Computed values

The (Si_{Hf} + Al_{Hf}) complex in polar orthorhombic HfO2 (Pca2_1) (most stable geometry for each charge state) was studied in HSE06 (remark: not checked against measurements), where its transition level above the valence band top at a hydrostatic volume change of -1.5% (-1/-3) equals 5.276 eV, its transition level above the valence band top at a hydrostatic volume change of +1.5% (-1/-3) equals 5.115 eV, its transition level above the valence band top at -2% biaxial strain in the (001) plane (-1/-3) equals 5.353 eV, its transition level above the valence band top at +2% biaxial strain in the (001) plane (-1/-3) equals 5.027 eV, its transition level above the valence band top at -1% strain under uniaxial stress along [100] (-1/-3) equals 5.158 eV and its transition level above the valence band top at +1% strain under uniaxial stress along [100] (-1/-3) equals 5.229 eV.